{"formula": "Br-covered Si(111) with one adatom bound to each topmost Si", "case": "etch step (*Si)3SiBr + H2O(g) → (*Si)2SiBr(OH) + *SiH (H2O breaking the Si-Si back bond), 1.15 nm² surface cell", "xc": "transition-state theory on HSE06-D3(BJ)//r2SCAN+rVV10", "remark": "r2SCAN+rVV10 missed its lab check on barriers; a higher saddle may lie on the way", "log₁₀[r(1 Torr, 25 °C)/s⁻¹] for reaction from the gas phase (r per free site)": -43.8, "log₁₀[r(1 Torr, 250 °C)/s⁻¹] for reaction from the gas phase (r per free site)": -24.3, "log₁₀[r(1 Torr, 600 °C)/s⁻¹] for reaction from the gas phase (r per free site)": -13.7}